First-principles data

low-density a-InGaZnO4 (ρ = 5.53 g/cm³), O atom (neighbours Ga at 1.84 Å (which has 3 O), Zn at 1.95 Å (4 O), In at 2.16 Å (6 O); 3.06 Å from the defect) at an O vacancy (charge 0; the missing O was bonded to 1 In, 2 Ga and 1 Zn; nearest metals Ga at 1.7 Å, Zn at 1.8 Å, In at 2.4 Å, Ga at 2.5 Å and Ga at 3.4 Å), 1 eV broadening, energy scale calibrated to ZnO's measured peak by r2SCAN with a full core hole (remark: such values missed their lab check; a learned potential made the glass) => oxygen K-edge XAS onset (0.25 Mb cross-section threshold) 531.32 eV, centroid energy of the O K-edge absorption spectrum between 528 and 548 eV 538.93 eV, E_peak (O K-edge XAS, peak 1 of 4) 532.8 eV, O K-edge XAS peak position (peak 2 of 4) 535.9 eV, energy of the 3rd of 4 absorption maxima at the oxygen K edge 537.3 eV, energy position of peak 4 of 4 in the O K-edge X-ray absorption near-edge structure 541.9 eV